r²SCAN+rVV10 run on potassium manganese oxide K3Mn2O8 (R-3m) finished: density of states within about 0.4 eV of the Fermi energy = 0.368 states/eV per atom, DOS spin polarization near EF = 95.91 %, largest single-site spin moment (m_max) = 0.455 μ_B
GGA-PBEsol run on intermetallic MnNi2Zn (P4/mmm), iron substituting for manganese (Fe_{Mn}), 1/8 substitution finished: density of states within about 0.4 eV of the Fermi energy = 0.544 states/eV per atom, DOS spin polarization near EF = -25.75 %, net μ_spin per cell = 36.15 μ_B, largest single-site spin moment (m_max) = 3.446 μ_B